Relaxed structures from a DFT study of interstitial Au at the 90° Shockley partial in Si (Fd-3m)

They can include metastable forms and reference structures, such as a clean host or a free molecule. Learned potentials proposed many of the starting structures, and made any amorphous part.

The defect in the dipole's cell (AuSi576, charge +1), relaxed in r2SCAN:
577
Lattice="18.8433 -18.9121 -0.0004 21.0148 18.9121 -0.0003 0 0 15.3992" pbc="T T T"
Si 16.451 -12.998 0.034
Si 23.091 -12.98 0.041
Si 18.668 -12.207 0.032
Si 25.265 -12.138 0.039
Si 11.93 -9.848 0.025
Si 7.479 -6.646 0.044
Si 9.711 -5.785 0.041
Si 27.915 0.479 0.015
Si 30.671 3.444 0.034
Si 30.697 5.845 0.026
Si 32.94 6.663 0.031
Si 26.252 9.073 0.004
Si 28.493 9.869 0.029
Si 15.194 12.142 0.042
Si 21.766 12.206 0.025
Si 17.38 12.941 0.006
Si 23.977 13.003 0.038
Si 17.313 15.277 0.024
Si 21.01 -16.147 0.083
Si 16.545 -15.357 0.07
Si 9.701 -3.369 0.061
Si 31.959 -2.895 0.132
Si 5.077 -2.743 0.094
Si 38.07 -0.408 0.087
Si 35.862 0.394 0.058
Si 35.349 2.727 0.073
Si 8.644 2.899 0.126
Si 4.343 3.577 0.091
Si 23.884 15.361 0.071
Si 19.466 16.14 0.055
Si 4.743 -0.389 0.243
Si 2.486 0.406 0.162
Si 9.092 0.621 0.524
Si 32.487 -0.659 0.671
Si 11.359 0.627 1.423
Si 15.742 -0.401 1.697
Si 19.9 -3.553 1.841
Si 13.153 -3.475 1.823
Si 15.453 -2.746 1.824
Si 22.138 -2.743 1.841
Si 34.676 -0.588 1.794
Si 22.39 -0.39 1.79
Si 18.003 0.388 1.768
Si 24.644 0.417 1.771
Si 18.28 2.736 1.827
Si 11.773 2.909 1.786
Si 20.513 3.545 1.846
Si 13.988 3.592 1.809
Si 14.052 5.93 1.85
Si 15.273 -12.261 1.949
Si 15.272 -9.875 1.921
Si 21.954 -9.84 1.92
Si 28.524 -9.794 1.875
Si 17.51 -9.079 1.914
Si 24.153 -9.025 1.916
Si 30.744 -6.78 1.874
Si 17.553 -6.71 1.878
Si 24.182 -6.678 1.885
Si 13.089 -5.856 1.876
Si 19.789 -5.914 1.875
Si 26.392 -5.894 1.874
Si 26.476 -3.547 1.865
Si 28.686 -2.783 1.888
Si 28.867 -0.414 1.928
Si 24.941 2.768 1.859
Si 27.214 3.562 1.916
Si 20.629 5.903 1.877
Si 27.312 5.924 1.924
Si 16.261 6.688 1.874
Si 22.858 6.704 1.891
Si 9.685 6.801 1.864
Si 16.291 9.029 1.913
Si 22.901 9.066 1.919
Si 11.904 9.813 1.87
Si 18.487 9.835 1.916
Si 25.129 9.858 1.933
Si 18.461 12.186 1.948
Si 17.691 -16.153 1.994
Si 19.888 -15.351 1.999
Si 19.786 -12.996 1.96
Si 21.985 -12.195 1.959
Si 10.815 -9.022 1.951
Si 10.831 -6.618 1.954
Si 32.939 -6.036 1.988
Si 6.324 -5.88 1.974
Si 6.254 -3.509 2.007
Si 35.08 -2.888 1.958
Si 8.475 -2.646 2.021
Si 31.714 2.664 2.026
Si 5.438 2.771 2.026
Si 34.061 3.399 1.976
Si 7.566 3.664 2.037
Si 34.045 5.814 1.955
Si 7.508 5.996 1.969
Si 29.582 6.653 1.964
Si 29.606 9.052 1.957
Si 25.113 12.226 1.959
Si 20.654 12.991 1.955
Si 20.557 15.345 1.987
Si 22.747 16.151 2.003
Si 32.919 -3.718 2.072
Si 1.419 -0.403 2.084
Si 39.022 0.4 2.057
Si 5.811 0.425 2.191
Si 31.111 0.36 2.278
Si 8.09 -0.309 2.382
Si 12.376 -0.306 3.418
Si 14.669 0.4 3.598
Si 12.032 -2.647 3.739
Si 19.072 -0.408 3.703
Si 25.585 -0.394 3.741
Si 21.32 0.406 3.724
Si 14.994 2.743 3.726
Si 10.771 3.759 3.736
Si 18.628 -9.86 3.842
Si 25.227 -9.824 3.845
Si 14.165 -9.058 3.841
Si 20.845 -9.062 3.838
Si 27.424 -9.05 3.803
Si 14.199 -6.675 3.804
Si 20.879 -6.704 3.805
Si 27.43 -6.73 3.796
Si 29.649 -6.057 3.793
Si 16.454 -5.91 3.797
Si 23.093 -5.898 3.805
Si 29.661 -3.751 3.787
Si 16.554 -3.546 3.756
Si 23.187 -3.543 3.776
Si 18.816 -2.76 3.763
Si 25.403 -2.749 3.777
Si 27.782 0.409 3.783
Si 21.591 2.757 3.773
Si 17.217 3.527 3.755
Si 23.844 3.559 3.791
Si 17.326 5.881 3.793
Si 23.959 5.922 3.817
Si 10.778 6.064 3.777
Si 12.996 6.739 3.777
Si 19.539 6.687 3.806
Si 26.203 6.716 3.849
Si 19.58 9.044 3.837
Si 13.002 9.06 3.799
Si 15.208 9.805 3.846
Si 21.791 9.847 3.848
Si 21.005 -16.153 3.93
Si 16.508 -15.384 3.897
Si 16.429 -13.019 3.875
Si 23.082 -12.992 3.889
Si 18.65 -12.223 3.874
Si 25.255 -12.158 3.887
Si 11.926 -9.858 3.87
Si 7.48 -6.645 3.896
Si 9.712 -5.784 3.891
Si 9.704 -3.369 3.911
Si 5.079 -2.745 3.943
Si 37.834 -0.42 3.914
Si 35.486 0.334 3.872
Si 28.303 2.728 3.853
Si 35.295 2.709 3.889
Si 4.338 3.569 3.939
Si 30.681 5.838 3.919
Si 32.931 6.649 3.884
Si 26.248 9.087 3.864
Si 28.492 9.872 3.885
Si 15.189 12.132 3.901
Si 21.767 12.206 3.877
Si 17.358 12.969 3.88
Si 23.978 13.001 3.888
Si 17.277 15.316 3.929
Si 23.885 15.359 3.92
Si 19.435 16.153 3.91
Si 31.786 -2.881 3.976
Si 2.492 0.404 4.007
Si 8.646 2.899 3.974
Si 30.638 3.44 3.968
Si 4.748 -0.391 4.091
Si 31.184 -0.635 4.431
Si 9.094 0.621 4.372
Si 11.361 0.627 5.272
Si 28.986 -0.653 5.436
Si 15.742 -0.4 5.551
Si 18.003 0.387 5.625
Si 11.772 2.909 5.635
Si 28.522 -9.799 5.725
Si 30.742 -6.793 5.726
Si 17.559 -6.7 5.728
Si 24.155 -6.71 5.734
Si 13.091 -5.858 5.725
Si 19.792 -5.91 5.727
Si 26.359 -5.947 5.718
Si 19.896 -3.551 5.697
Si 26.406 -3.616 5.7
Si 13.155 -3.476 5.673
Si 28.612 -2.941 5.687
Si 15.454 -2.746 5.675
Si 22.128 -2.743 5.701
Si 22.345 -0.389 5.673
Si 24.57 0.427 5.668
Si 18.278 2.734 5.681
Si 24.928 2.769 5.725
Si 20.51 3.545 5.702
Si 13.987 3.591 5.658
Si 14.052 5.928 5.697
Si 20.627 5.902 5.73
Si 16.262 6.681 5.723
Si 22.855 6.704 5.746
Si 9.685 6.798 5.715
Si 11.906 9.803 5.725
Si 17.668 -16.157 5.826
Si 19.871 -15.36 5.839
Si 13.082 -13.026 5.808
Si 19.773 -13.005 5.804
Si 15.31 -12.22 5.798
Si 21.973 -12.209 5.805
Si 21.939 -9.856 5.769
Si 15.291 -9.847 5.769
Si 17.524 -9.064 5.763
Si 24.135 -9.05 5.765
Si 10.816 -9.026 5.8
Si 10.833 -6.621 5.803
Si 32.922 -5.994 5.813
Si 6.326 -5.879 5.825
Si 34.992 -2.777 5.841
Si 38.956 0.391 5.84
Si 27.212 3.545 5.768
Si 34.162 3.511 5.827
Si 27.311 5.912 5.776
Si 7.507 5.993 5.818
Si 29.574 6.662 5.834
Si 16.294 9.019 5.76
Si 22.9 9.066 5.772
Si 29.604 9.057 5.817
Si 18.487 9.833 5.764
Si 25.126 9.866 5.791
Si 18.461 12.185 5.795
Si 25.113 12.232 5.812
Si 20.65 12.999 5.8
Si 20.553 15.357 5.831
Si 22.745 16.154 5.844
Si 32.864 -3.66 5.881
Si 6.256 -3.508 5.856
Si 8.476 -2.646 5.87
Si 1.377 -0.404 5.89
Si 34.573 -0.435 5.926
Si 31.93 2.677 5.873
Si 5.438 2.77 5.873
Si 7.566 3.662 5.886
Si 5.816 0.425 6.037
Si 8.094 -0.309 6.231
Si 32.301 0.338 6.2
Si 12.375 -0.305 7.269
Si 28.016 0.322 7.382
Si 25.728 -0.398 7.513
Si 14.667 0.402 7.45
Si 27.429 -6.735 7.645
Si 29.65 -6.062 7.645
Si 16.456 -5.908 7.649
Si 29.655 -3.758 7.623
Si 16.553 -3.545 7.609
Si 23.2 -3.537 7.628
Si 18.813 -2.759 7.619
Si 25.421 -2.745 7.617
Si 12.032 -2.647 7.589
Si 19.059 -0.407 7.57
Si 21.301 0.408 7.599
Si 14.99 2.747 7.579
Si 28.381 2.672 7.639
Si 21.588 2.758 7.63
Si 17.214 3.527 7.608
Si 23.842 3.563 7.65
Si 10.771 3.758 7.586
Si 17.323 5.88 7.645
Si 10.778 6.062 7.628
Si 12.999 6.732 7.628
Si 13.007 9.05 7.647
Si 16.453 -12.993 7.727
Si 23.078 -12.994 7.737
Si 18.669 -12.206 7.726
Si 25.252 -12.161 7.737
Si 11.931 -9.85 7.723
Si 18.638 -9.846 7.693
Si 25.225 -9.828 7.694
Si 14.171 -9.052 7.692
Si 20.853 -9.054 7.69
Si 27.423 -9.055 7.654
Si 14.201 -6.671 7.656
Si 20.886 -6.696 7.657
Si 7.481 -6.643 7.748
Si 23.1 -5.893 7.656
Si 9.713 -5.785 7.74
Si 23.958 5.924 7.672
Si 19.536 6.688 7.656
Si 26.205 6.71 7.697
Si 32.948 6.662 7.734
Si 19.578 9.044 7.685
Si 26.25 9.083 7.714
Si 15.208 9.812 7.68
Si 21.788 9.85 7.696
Si 28.492 9.875 7.74
Si 15.189 12.142 7.716
Si 21.765 12.21 7.721
Si 17.359 12.984 7.715
Si 23.975 13.008 7.736
Si 17.271 15.336 7.746
Si 20.997 -16.154 7.771
Si 16.551 -15.353 7.754
Si 9.705 -3.37 7.76
Si 31.786 -2.894 7.82
Si 5.078 -2.742 7.788
Si 37.958 -0.4 7.802
Si 2.468 0.401 7.825
Si 35.707 0.4 7.797
Si 35.353 2.756 7.757
Si 8.645 2.899 7.824
Si 30.717 3.392 7.776
Si 4.332 3.566 7.784
Si 30.712 5.808 7.752
Si 23.884 15.366 7.765
Si 19.44 16.155 7.757
Si 4.733 -0.389 7.922
Si 31.334 -0.612 8.206
Si 9.097 0.622 8.222
Si 11.361 0.629 9.123
Si 29.083 -0.606 9.199
Si 15.735 -0.4 9.406
Si 26.453 -3.584 9.542
Si 13.152 -3.476 9.524
Si 19.905 -3.546 9.547
Si 28.671 -2.895 9.529
Si 15.451 -2.746 9.527
Si 22.142 -2.738 9.549
Si 22.417 -0.389 9.5
Si 17.992 0.388 9.484
Si 24.682 0.409 9.465
Si 18.273 2.736 9.533
Si 11.771 2.911 9.487
Si 13.985 3.597 9.512
Si 15.324 -12.208 9.65
Si 15.299 -9.838 9.621
Si 21.951 -9.844 9.62
Si 28.523 -9.8 9.576
Si 17.531 -9.056 9.615
Si 24.148 -9.037 9.616
Si 30.757 -6.806 9.568
Si 17.565 -6.694 9.579
Si 24.174 -6.693 9.583
Si 32.945 -6.022 9.645
Si 13.09 -5.856 9.576
Si 19.799 -5.904 9.579
Si 26.381 -5.923 9.567
Si 24.966 2.758 9.556
Si 20.505 3.546 9.552
Si 27.264 3.505 9.568
Si 14.049 5.936 9.554
Si 20.625 5.902 9.579
Si 27.333 5.883 9.602
Si 16.258 6.691 9.571
Si 22.852 6.708 9.595
Si 9.684 6.797 9.566
Si 16.289 9.032 9.604
Si 22.899 9.069 9.62
Si 11.911 9.794 9.573
Si 18.485 9.838 9.609
Si 25.125 9.866 9.636
Si 18.461 12.19 9.633
Si 20.654 12.997 9.648
Si 17.698 -16.141 9.685
Si 19.894 -15.347 9.693
Si 13.097 -13.011 9.661
Si 19.788 -12.992 9.657
Si 21.986 -12.198 9.657
Si 10.818 -9.023 9.651
Si 10.832 -6.619 9.654
Si 6.323 -5.873 9.673
Si 32.912 -3.699 9.692
Si 6.255 -3.503 9.703
Si 35.028 -2.782 9.675
Si 8.476 -2.645 9.718
Si 39.052 0.414 9.713
Si 31.973 2.662 9.717
Si 5.432 2.77 9.721
Si 34.19 3.53 9.682
Si 7.562 3.662 9.735
Si 7.505 5.993 9.668
Si 29.595 6.639 9.666
Si 29.612 9.044 9.66
Si 25.112 12.233 9.658
Si 20.561 15.352 9.673
Si 22.751 16.155 9.694
Si 1.435 -0.398 9.755
Si 34.694 -0.426 9.751
Si 5.807 0.424 9.874
Si 32.449 0.328 9.985
Si 8.087 -0.308 10.073
Si 12.369 -0.306 11.121
Si 28.072 0.37 11.179
Si 14.659 0.402 11.302
Si 29.713 -3.769 11.45
Si 12.028 -2.648 11.44
Si 19.085 -0.406 11.409
Si 25.783 -0.391 11.362
Si 21.342 0.404 11.425
Si 14.989 2.745 11.428
Si 10.769 3.761 11.437
Si 18.646 -9.839 11.544
Si 25.232 -9.82 11.545
Si 14.174 -9.048 11.543
Si 20.862 -9.047 11.541
Si 27.43 -9.045 11.505
Si 14.203 -6.668 11.506
Si 20.897 -6.689 11.508
Si 27.443 -6.725 11.493
Si 29.67 -6.069 11.485
Si 16.458 -5.905 11.499
Si 23.114 -5.883 11.505
Si 16.556 -3.543 11.459
Si 23.22 -3.527 11.474
Si 18.819 -2.756 11.467
Si 25.447 -2.733 11.458
Si 28.406 2.699 11.487
Si 21.599 2.756 11.469
Si 17.211 3.532 11.458
Si 23.855 3.554 11.477
Si 17.321 5.887 11.493
Si 23.964 5.917 11.511
Si 10.777 6.067 11.481
Si 12.994 6.747 11.486
Si 19.535 6.688 11.503
Si 26.213 6.696 11.523
Si 19.579 9.042 11.528
Si 13.002 9.071 11.512
Si 15.21 9.814 11.534
Si 21.789 9.849 11.545
Si 21.007 -16.147 11.629
Si 16.568 -15.343 11.609
Si 16.463 -12.984 11.58
Si 23.085 -12.988 11.59
Si 18.678 -12.199 11.578
Si 25.258 -12.154 11.588
Si 11.935 -9.845 11.574
Si 7.478 -6.642 11.592
Si 9.711 -5.784 11.59
Si 9.701 -3.368 11.611
Si 31.877 -2.973 11.644
Si 5.081 -2.742 11.639
Si 38.023 -0.399 11.644
Si 35.792 0.414 11.619
Si 35.374 2.762 11.608
Si 30.747 3.383 11.617
Si 4.34 3.572 11.639
Si 30.726 5.805 11.597
Si 32.957 6.668 11.585
Si 26.253 9.074 11.553
Si 28.492 9.875 11.576
Si 15.197 12.143 11.57
Si 21.768 12.208 11.57
Si 17.37 12.974 11.562
Si 23.978 13.005 11.586
Si 17.294 15.324 11.583
Si 23.888 15.363 11.615
Si 19.46 16.152 11.603
Si 2.51 0.411 11.687
Si 8.641 2.901 11.674
Si 4.757 -0.386 11.78
Si 31.564 -0.681 11.946
Si 9.084 0.622 12.072
Si 29.333 -0.71 12.765
Si 11.352 0.627 12.973
Si 15.741 -0.4 13.249
Si 28.717 -2.893 13.349
Si 22.429 -0.388 13.345
Si 18.002 0.389 13.32
Si 24.697 0.415 13.301
Si 11.769 2.908 13.335
Si 28.528 -9.785 13.43
Si 17.567 -6.692 13.429
Si 24.188 -6.681 13.434
Si 30.75 -6.75 13.448
Si 13.089 -5.856 13.426
Si 19.802 -5.902 13.427
Si 26.4 -5.904 13.417
Si 26.482 -3.562 13.382
Si 13.152 -3.476 13.373
Si 19.912 -3.544 13.394
Si 15.452 -2.746 13.375
Si 22.152 -2.736 13.394
Si 18.279 2.737 13.377
Si 24.955 2.764 13.399
Si 20.513 3.546 13.395
Si 27.24 3.516 13.4
Si 13.983 3.592 13.36
Si 14.05 5.93 13.4
Si 20.628 5.904 13.426
Si 27.325 5.892 13.444
Si 16.258 6.691 13.423
Si 22.858 6.703 13.438
Si 9.688 6.808 13.419
Si 11.906 9.836 13.44
Si 17.697 -16.143 13.545
Si 13.103 -13.005 13.513
Si 19.79 -12.989 13.511
Si 15.328 -12.204 13.502
Si 21.989 -12.192 13.51
Si 15.301 -9.835 13.472
Si 21.957 -9.838 13.472
Si 17.533 -9.054 13.465
Si 10.816 -9.023 13.5
Si 24.156 -9.026 13.466
Si 10.831 -6.618 13.503
Si 32.959 -6.024 13.51
Si 6.323 -5.878 13.523
Si 35.068 -2.801 13.518
Si 34.205 3.537 13.536
Si 7.51 6 13.521
Si 29.583 6.657 13.494
Si 16.289 9.033 13.458
Si 22.9 9.065 13.467
Si 29.606 9.055 13.498
Si 18.49 9.826 13.456
Si 25.129 9.858 13.481
Si 18.47 12.172 13.476
Si 25.112 12.227 13.508
Si 20.659 12.991 13.498
Si 20.569 15.345 13.524
Si 22.757 16.153 13.544
Si 19.894 -15.345 13.55
Si 32.948 -3.706 13.571
Si 6.252 -3.507 13.556
Si 8.473 -2.645 13.571
Si 1.461 -0.396 13.604
Si 34.832 -0.437 13.559
Si 39.089 0.417 13.561
Si 31.99 2.679 13.573
Si 5.438 2.774 13.576
Si 7.566 3.667 13.588
Si 5.807 0.427 13.741
Si 32.594 0.355 13.808
Si 8.086 -0.308 13.932
Au 30.203 0.004 14.86
Si 12.372 -0.305 14.967
Si 14.665 0.402 15.147
Si 25.717 -0.424 15.226
Si 16.456 -5.908 15.347
Si 16.555 -3.545 15.306
Si 23.217 -3.535 15.322
Si 18.817 -2.757 15.311
Si 25.453 -2.764 15.317
Si 12.029 -2.647 15.289
Si 19.079 -0.406 15.25
Si 21.332 0.406 15.263
Si 14.992 2.745 15.275
Si 21.597 2.757 15.318
Si 17.215 3.531 15.304
Si 23.853 3.557 15.329
Si 10.77 3.758 15.286
Si 17.324 5.886 15.342
Si 10.779 6.063 15.328
Si 12.997 6.737 15.329
Si 18.639 -9.847 15.395
Si 25.247 -9.797 15.396
Si 14.169 -9.053 15.392
Si 20.856 -9.051 15.391
Si 27.448 -9.006 15.357
Si 14.201 -6.671 15.356
Si 20.891 -6.694 15.356
Si 27.474 -6.67 15.351
Si 23.109 -5.89 15.354
Si 29.689 -5.923 15.364
Si 29.736 -3.57 15.36
Si 28.323 2.797 15.371
Si 23.963 5.919 15.361
Si 19.538 6.69 15.354
Si 26.213 6.696 15.377
Si 19.579 9.046 15.385
Si 13.006 9.058 15.352
Si 15.21 9.813 15.392
Si 21.79 9.847 15.396
